Calculated properties

Compound & Space group & Theory & Result \\
\hline
HfGa2CdO6 & P-3m1 & HSE06+D3(BJ) & calculated smallest direct gap 2.740 eV \\
InCd2N & P63/mmc & r²SCAN & density 7.698 g/cm³; mean distance to the nearest neighbour 2.549 Å; lattice constant a 3.440 Å; lattice constant c 14.89 Å; mean distance from the Cd site to its 3 nearest neighbours 2.335 Å \\